Simulation summary

When a (131) slab of monoclinic HfZrO [No. 14] (terminated by HfZrO over HfZrO) is calculated with r²SCAN, the isotropic surface stress f (tensile positive) is 0.9 N/m. When monoclinic V2MoTe6 [No. 12] is calculated with r2SCAN+rVV10, the exfoliation energy (E_exf) is 24.0 meV/Å², the exfoliation energy per atom is 94 meV atom⁻¹, the single-layer electronic density of states at the Fermi energy is 0.44 per eV per atom, the monolayer work function is 5.00 eV and the monolayer thickness excluding van der Waals radii is 3.67 Å.